First-principles data

* C_i near the SiO2/4H-SiC interface, polar (0001) and (000-1) faces, 2.4 Å into the 4H-SiC from interface 2, the C face, (000-1), of 4H-SiC against SiO2, bonded to 2 C at charge +2, bonded to 2 C + 2 Si at charge -2: DFT (r2SCAN) (remark: one site in one model; the same calculation in HSE06 missed its lab check) +2/+1 trap level above the valence band edge of 4H-SiC 0.75 eV, +1/0 trap level above the valence band edge of 4H-SiC 1.04 eV, 0/-1 trap level above the valence band edge of 4H-SiC 2.37 eV